Calculated properties

Q: What does DFT (PBEsol) give for Ni incorporated on the Rh sublattice (Ni_Rh) in Ca2Rh3Pt (space group No. 166) (1 in every 12 substituted)?
A: The ΔE_sub is 0.06 eV.

Task: estimate the DFT (r2SCAN) result for W incorporated on the Cr sublattice (W_Cr) in SrMnCr2O8 (space group No. 147) (1 in every 6 substituted) (remark: not the ground state; doubtful).
Answer: ΔE_sub -1.63 eV

Task: estimate the DFT (PBEsol) result for Mg incorporated on the Sc sublattice (Mg_Sc) in Sc2RuNi (space group No. 225) (1 in every 16 substituted).
Answer: ΔE_sub 1.02 eV

Task: estimate the hybrid DFT (HSE06) result for Mo incorporated on the Ti sublattice (Mo_Ti) in Ti2AlSn (space group No. 123) (1 in every 16 substituted) (remark: doubtful).
Answer: ΔE_sub 0.97 eV